Calculated properties

SnNi3 [P6_3/mmc] was studied in r²SCAN, where its nearest neighbours (Ni–Ni) equals 2.51 Å and its nearest neighbours (Ni–Sn) equals 2.62 Å.

CaPd6Ge4 [P-6m2] was studied in r²SCAN, where its nearest neighbours (Pd–Ge) equals 2.48 Å and its nearest neighbours (Ca–Ge) equals 3.09 Å.

Within r²SCAN, WNb3B4 [Pm] is found to have a nearest neighbours (B–B) of 1.88 Å, a nearest neighbours (W–B) of 2.35 Å and a nearest neighbours (Nb–B) of 2.37 Å.

Pt4GdLi [F-43m] was studied in r²SCAN, where its nearest neighbours (Pt–Pt) equals 2.65 Å, its nearest neighbours (Gd–Pt) equals 3.12 Å and its nearest neighbours (Li–Pt) equals 3.12 Å.

Within r²SCAN+rVV10, PaLiBr6 [C2] is found to have a nearest neighbours (Li–Br) of 2.67 Å and a nearest neighbours (Pa–Br) of 2.69 Å.

Within r²SCAN, CrNbGe [Pnma] is found to have a nearest neighbours (Cr–Ge) of 2.49 Å and a nearest neighbours (Nb–Ge) of 2.66 Å.

Within r²SCAN, Ru3Ta [P-6m2] is found to have a nearest neighbours (Ru–Ru) of 2.62 Å and a nearest neighbours (Ta–Ta) of 2.75 Å.

BaYIn [P4/nmm] was studied in r²SCAN, where its nearest neighbours (Y–In) equals 3.21 Å and its nearest neighbours (Ba–In) equals 3.72 Å.